Computed values

rev-vdW-DF2//r2SCAN+rVV10 predicts that Ge(110), with one H on each top Ge atom, after adsorbing 4.4 HF per nm² (1.36 nm² cell) (remark: a rebuilt layer, which a real surface needn't reach; r2SCAN+rVV10 missed its lab check on level shifts) has a surface-modification-induced change in vacuum level relative to the electrostatic potential at the slab center of 0.52 eV.